Simulation summary

DD-r²SCAN predicts that In on Hf's site next to Ta on Hf's site in monoclinic HfO2 in P21/c (in its lowest form at each charge) (remark: the supercell may bias an open shell's anisotropy; not checked against measurements) has a change in formation energy per unit tensile biaxial strain in the (001) plane for charge state -1 with the Fermi level at the valence band maximum of -20 meV/% and a dE_f/dε (uniaxial stress ∥ [100], tensile ε > 0, q = -1, E_F = E_VBM) of -55 meV/%. PBEsol on r²SCAN geometries predicts that niobium on a lattice site in rhenium (Re) in P6₃/mmc, hexagonal (remark: not checked against measurements) has an E_sol(Nb) vs. bulk Nb of 0.65 eV.